When Ta5GeB2 [No. 140] is calculated with DFT-r2SCAN, the shear modulus is 167 GPa and the Young's modulus is 409 GPa.